Simulation summary

rhombohedral LaAlO₃ in R-3c, Co at the Al position (Co_Al), in its lowest form at each charge | DFT (r2SCAN) (remark: rough, as the host's stress is far from linear; a doubtful electronic state; not checked against measurements) | pressure coefficient of ε(+1/0) − EV 4 meV/GPa | pressure coefficient of EC − ε(+1/0) -10 meV/GPa